{"formula": "(111)-oriented Fr2NbBr6 surface", "sg": "#225", "case": "d_slab = 12.4 Å", "xc": "r2SCAN", "surface energy [J/m²]": 0.08}
{"formula": "(001)-oriented ScHfAg surface", "sg": "#62", "case": "d_slab = 12.0 Å", "xc": "PBEsol", "surface energy [J/m²]": 2.20}
{"formula": "(11-20)-oriented YCuSi surface", "sg": "#187", "case": "d_slab = 16.3 Å", "xc": "r2SCAN", "⟨d_NN⟩ [angstrom]": 2.530, "film thickness (nucleus to nucleus) [angstrom]": 14.09, "shortest interatomic contact [angstrom]": 2.287}
{"formula": "Li2MnF5", "sg": "#15", "case": "neutral V_Mn center, supercell of 32 atoms", "xc": "r2SCAN", "remark": "doubtful", "calculated largest energy gap near the Fermi level [eV]": 1.347, "calculated energy separation between the highest filled and lowest empty states [eV]": 1.347}
{"formula": "(100)-oriented ordered Ta0.5Nb1.5C surface", "sg": "#31", "case": "d_slab = 4.6 Å", "xc": "r2SCAN+rVV10", "work function [eV]": 3.66}
{"formula": "La2Pt3NiSi4", "sg": "#21", "case": "As_Si center (site 2 of 3), 1 out of 12", "xc": "r2SCAN+SOC", "electronic density of states near the Fermi level (within about 0.4 eV) [states/eV per atom]": 0.503}
{"formula": "ordered PbSe0.5Te0.5", "sg": "#74", "case": "Sb_Te center (site 2 of 2), Sb doping level: 12.5%", "xc": "SCAN0", "remark": "doubtful", "net μ_spin per cell [Bohr magnetons]": 0.000, "maximum spin magnetic moment on a single atom [Bohr magnetons]": 0.002}
{"formula": "Pb3SnSe4", "sg": "I4/mmm", "case": "(100) surface, 15.2 Å film", "xc": "BEEF-vdW", "electron affinity (EA) [eV]": 3.92}
{"formula": "Fe11Si5", "sg": "Pm-3m", "case": "In substituting for Fe (next to 3 Fe and 5 Si), 9.09% In", "xc": "PBEsol+DMFT", "max. long-lived d moment (PM state) [Bohr magnetons]": 2.361, "instantaneous d-shell moment (maximum over sites) [Bohr magnetons]": 2.606}
{"formula": "La2PdGa", "sg": "P4/mmm", "xc": "HSE06", "average electron speed at the Fermi level [10⁵ m/s]": 4.958}
{"formula": "(100)-oriented NaLiSeO4 surface", "sg": "#82", "case": "d_slab = 7.9 Å", "xc": "SevenNet-0 (machine-learned potential)", "surface energy [J/m²]": 0.34}
{"formula": "Cs2InBiI6", "sg": "R-3", "xc": "r2SCAN+D3(BJ)", "ΔE_f [eV per atom]": -1.27}